Nb₃Te₄ in P6₃/m, hexagonal, (0001) face, 9.1 Å thin film by DFT-PBE => density of states within about 0.2 eV of the Fermi level 0.966 states/eV per atom
Sc₂Al in P6₃/mmc, hexagonal by rev-vdW-DF2 => density of states within about 0.2 eV of the Fermi level 1.256 states/eV per atom
ordered Zr₀.₅Ti₀.₅GeSi in F222, orthorhombic, (110) face, 4.4 Å thin film by rev-vdW-DF2 => density of states within about 0.2 eV of the Fermi level 0.528 states/eV per atom
rhombohedral nickel subsulfide by DFT-PBE => density of states within about 0.2 eV of the Fermi level 0.420 states/eV per atom